{"formula": "amorphous oxide of Ga and Zn in the atomic ratio 1:1", "case": "Ga atom (bonded to 4 O; 3.36 Å from the defect) at interstitial H (charge -1; as H on metal; nearest metals Ga at 1.6 Å, Ga at 2.2 Å, Ga at 3.0 Å, Zn at 3.1 Å and Zn at 3.3 Å)", "xc": "HSE06 on r2SCAN geometries", "remark": "such values missed their lab check; a learned potential made the glass; usually not the lowest form at this charge", "gallium-71 quadrupolar coupling C_Q [MHz]": 13.5}
{"formula": "a free-standing (001) film of 6 cation layers cut from tetragonal (P42/nmc) Hf0.5Zr0.5O2", "case": "indexed on a 3.6 × 3.6 × 5.2 Å cell, Hf and Zr in alternate planes, at +1.5% biaxial strain, bare, held to its symmetry", "xc": "r2SCAN+rVV10", "remark": "this method missed its lab check; keeps its phase only while its symmetry is held", "relative change in interlayer spacing from the bulk value for cation layers 1 and 2 (layer 1 at the surface, mean of the two faces) [%]": 1.7, "relative change in interlayer spacing from the bulk value for cation layers 2 and 3 (layer 1 at the surface, mean of the two faces) [%]": 1.0, "relative change in interlayer spacing from the bulk value for cation layers 3 and 4 (layer 1 at the surface, mean of the two faces) [%]": 0.6}
{"formula": "exit-channel complex of the gas-phase Pt(CH3)2(CO)2 + BH3 → PtH(CH3)(CO)2 + BH2CH3 ligand exchange", "case": "spin-zero state", "xc": "PBE0-D3(BJ)//ωB97X-D3(BJ)", "remark": "not checked against measurements", "enthalpy at 298 K with respect to the infinitely separated reactants [kJ/mol]": -115.9}
{"formula": "titanium monoaluminide (TiAl)", "sg": "P4/mmm, #123", "case": "1/6[11-2](111) slip, ε⊥ = −3% (tension positive), energies as enthalpies at the resulting constant normal stress", "xc": "PBEsol on r2SCAN geometries", "remark": "not checked against measurements", "γus (normal relaxation only) [mJ/m²]": 404, "generalised stacking fault energy at complete slip, with relaxation restricted to the normal direction [mJ/m²]": 163}
{"formula": "reaction Ni(cyclo[CCHCHCHCH])(CH2CHCH2)* → Ni(CH2CHCH2)* + cyclo[CCHCHCHCH]* on Ni-terminated δ-Ni2Si(100) (axes b < a < c)", "xc": "rev-vdW-DF2", "Ni-C bond length in the transition state (breaking bond) [Å]": 2.52, "modulus of the imaginary harmonic frequency of the transition structure on a rigid slab [cm^-1]": 62, "transition-state net Bader charge of the adsorbate [e]": -0.86, "ZPE correction to the forward barrier [eV]": -0.04}
{"formula": "Mo(CO)⁻ formation by electron attachment to gas-phase MoBr(CO) with loss of a neutral bromine atom", "xc": "PBE0-D3(BJ)//ωB97X-D3(BJ)", "remark": "not checked against measurements; a ground state's spin is unsure", "0 K thermochemical threshold energy [eV]": 3.43}
{"formula": "hydroxylated MgO(111) substrate with 13.1 × 10¹⁴ bridging OH groups/cm²", "case": "O atom (bonded to O of the surface; accepting 2 H bonds from O) of adsorbed atomic O, coverage 1.09 × 10¹⁴ cm⁻²", "xc": "r2SCAN on r2SCAN+rVV10 geometries", "remark": "at best metastable, as a reacted form is lower", "ground-state q_Bader(O) [e]": -0.59}
{"formula": "tetragonal (P42/nmc) HfO2 with Y on 6.25% of the cation sites, Ti on 3.12% of the cation sites and compensating vacancies on 1.56% of the O sites", "case": "stress-free, one quasi-random Hf29Y2TiO63 cell", "xc": "r2SCAN meta-GGA", "remark": "the same calculation in r2SCAN+rVV10 missed its lab check", "⟨ε^S⟩, static relative permittivity": 44.5, "smallest principal static relative permittivity, strain-clamped": 20.4, "middle eigenvalue of the static dielectric tensor at fixed strain": 52.2, "maximum principal static dielectric constant, strain-clamped": 61.0}
{"formula": "diamond cubic elemental silicon", "sg": "Fd-3m, #227", "case": "vanadium interstitial defect, charge 0, spin 5/2, about Td symmetry, nucleus: Si with 4 Si at 2.36 Å, 6.09 Å from the atom with the most spin, mean of 24 alike", "xc": "r2SCAN on HSE06 geometries", "remark": "the ground state is unsure; the isotropic part lacks core polarization", "²⁹Si isotropic hyperfine coupling constant [MHz]": -2.54, "²⁹Si anisotropic HFCC A_aniso (A∥ = A_iso + 2A_aniso) [MHz]": -0.16}
{"formula": "CHCCH adsorbed on Si-terminated IrSi(011) (axes b < a < c)", "xc": "r2SCAN+rVV10//rev-vdW-DF2", "remark": "the same calculation in rev-vdW-DF2 missed its lab check", "E_f (vs. CH4(g), H2(g)) [eV]": 4.43}
{"formula": "P42/nmc tetragonal ZrO2, Mn on 6.25% of cation sites, compensating O vacancies on 3.12% of O sites", "case": "zero pressure, one Zr30Mn2O62 SQS", "xc": "r2SCAN+rVV10", "remark": "not checked against measurements", "⟨ε∞⟩": 5.06}
{"formula": "CHNH2 adsorbed on the Al-terminated θ-CuAl2(001) surface", "xc": "optB88-vdW//rev-vdW-DF2", "remark": "the same calculation in rev-vdW-DF2 missed its lab check", "ΔE_form with CH4, NH3 and H2 gases as the energy reference [eV]": 0.25}
{"formula": "bare anatase TiO2 (101) slab", "case": "ligand transfer O* + SF4 → O-SF3* + F*, which hands F to a top Ti atom (originally bonded to 5 O), surface unit cell of 1.55 nm²", "xc": "HSE06-D3(BJ)//r2SCAN+rVV10", "remark": "not checked against measurements", "reaction energy relative to the separated reactants [eV]": -1.01, "reaction energy from the separated reactants to the product, at the best site found [eV]": -1.13}
{"formula": "bixbyite In2O3", "sg": "Ia-3", "case": "Re on In's site, on the 24d site with 6 O neighbours at a mean 2.19 Å", "xc": "r2SCAN meta-GGA", "remark": "a lower state may be missing; the spin is unsure", "number of singly occupied orbitals in the +4 charge state": 0.0, "number of singly occupied orbitals in the +3 charge state": 1, "number of singly occupied orbitals in the +2 charge state": 2, "local magnetic moment on the Re atom in charge state +3, within its PAW sphere [μ_B]": 0.80, "local magnetic moment on the Re atom in charge state +2, within its PAW sphere [μ_B]": 1.60}
{"formula": "clean Ru(0001)", "case": "reaction Ru(cymene)(chd) → C16H21Ru* + H* (by C-H scission; Ru(cymene)(chd) = (1,3-cyclohexadiene)(p-cymene)ruthenium) at a full inhibitor layer of acetylacetone (enol) (bound by Hacac → C5H7O2* + ½ H2; 2.5 per nm²), less one molecule per cell,, lateral cell area 1.57 nm², under 10 Pa of gas", "xc": "transition-state theory on rev-vdW-DF2//r2SCAN+rVV10", "remark": "not checked against measurements; a spectator ligand has slipped on or left its metal; other bonds change too; the top may be a constrained point on the way into the layer; with estimated vibrations", "log10 of the reverse rate constant in s⁻¹ at 250 °C": 7.9}
{"formula": "bare C54-TiSi2(001)", "case": "O atom (bonded to Mo, and to Si and Ti of the surface) of intact adsorbed MoO2Cl2, coverage 0.64 per nm²", "xc": "r2SCAN+rVV10", "remark": "the thin slab distorts; the surface is metastable, as it has a lower form; partly dissociated, with a bond stretched by over 18%; at best metastable, as a reacted form is lower", "internuclear distance of the oxygen-molybdenum bond [Å]": 2.13, "O–Si bond length to the surface [Å]": 1.75, "O–Ti bond length to the surface [Å]": 2.21, "perpendicular height above the outermost heavy atom of the adsorbate-free substrate [Å]": 1.4}